Simulation summary

Calculations on WSi₂ (I4/mmm, tetragonal) (C11b, [100](011) shear, all other σij = 0) with r2SCAN (remark: past the first instability in r2SCAN) yield a W-Si bond length (most elongated bond of this type) under a shear strain of 17.5% of 2.959 Å, a W-Si bond length (most elongated bond of this type) under a shear strain of 19.2% of 3.035 Å and a W-Si bond length (most elongated bond of this type) under a shear strain of 21% of 3.115 Å.